First-principles data

When Ca3Pd5Al2 (space group P4/mbm) is calculated with DFT (r2SCAN), the plasma frequency is 5.25 eV, the rms Fermi velocity is 6.97 ×10⁵ m/s, the resistivity times mean free path is 13.3 ×10⁻¹⁶ Ω m², the lowest plasma frequency is 4.32 eV, the highest plasma frequency is 6.72 eV and the resistivity times mean free path along best axis is 9.27 ×10⁻¹⁶ Ω m². When Ir2YBa3O9 (space group P-3m1) is calculated with DFT (r2SCAN), the states at the Fermi level is 0.21 per eV per atom. When Co3Hf7 (space group P63mc) is calculated with DFT (r2SCAN), the volume is 18.5 Å³ per atom. When NiWB (space group Pnma) is calculated with DFT (r2SCAN), the field gradient Vzz (B) is 0.38 ×10²¹ V/m², the field gradient's asymmetry (B) is 0.39, the quadrupole coupling size (B) is 0.370 MHz and the highest NQR line (B) is 0.190 MHz. When Zn5Ca6Si (space group Cmmm) is calculated with DFT (r2SCAN), the elastic constant (C44) is 37.7 GPa, the elastic constant (C55) is 37.9 GPa and the elastic constant (C66) is 16.2 GPa. When Ru2NdBa3O9 (space group P63/m) is calculated with r²SCAN shifted to the HSE06 gap (remark: 4f levels left out), the theoretical onset above band gap is 0.25 eV, the onset of direct absorption at 10 per μm is 1.96 eV, the direct absorption at 589 nm is 9.6 per μm and the efficiency of an ideal solar cell 0.5 μm thick by direct absorption is 22.2 %. We ran DFT (r2SCAN) on Al7PdLa2 (space group I41md) and found that its interband ε2 (3 eV) is 16 and its interband ε2 (5 eV) is 7.7. We ran DFT (r2SCAN) on Au2Pd2Ti (space group C2/m) and found that its interband ε2 (0.5 eV) is 44, its interband ε2 (0.75 eV) is 30, its interband ε2 (1 eV) is 21, its interband ε2 (1.25 eV) is 30, its interband ε2 (1.5 eV) is 35 and its interband ε2 (2 eV) is 28. We ran DFT (r2SCAN) on Mg3Sb (space group Pm-3m) and found that its colour CIELAB (L*) is 78, its colour CIELAB (a*) is 11, its colour CIELAB (b*) is -8 and its colour CIELAB (C*) is 13. When Pd8AuSi2 (space group Immm) is calculated with DFT (r2SCAN), the mean interband ε2 from 800 to 2500 nm is 46. When AlInPd2Ni2Zr2 (space group P-4m2) is calculated with DFT (r2SCAN), the volume is 16.1 Å³ per atom. When C7H10CoN2O11 (space group P-1) is calculated with r²SCAN+U+rVV10, the gap slope with pressure is -94.6 meV/GPa, the theoretical gap slope with log volume is 2.23 eV, the theoretical least direct gap slope with log volume is 2.32 eV, the log moment slope with log volume is -0.01 and the hydrostatic bulk modulus is 23.5 GPa. When Cs2GeI4 (space group I4/mmm) is calculated with r²SCAN+rVV10, the mean electron effective mass is 0.19 electron masses. We ran r²SCAN+rVV10 on (N2H6)Br2·2H2O (space group P21/c) and found that its energy above hull is 87 meV/atom, its cohesive energy is 3.26 eV/atom and its density is 2.34 g/cm³. We ran DFT (r2SCAN) on Al3GaAg4Sr2 (space group P-4m2) and found that its absorption of a small sphere in water (400 to 700 nm) is 31 μm²/μm³ and its absorption of a small sphere in water (700 to 1350 nm) is 3.7 μm²/μm³. When PtIr2Cr (space group P4/mmm) is calculated with DFT (r2SCAN), the magnetisation is 0.40 T and the spin polarisation at Fermi level is 53 %.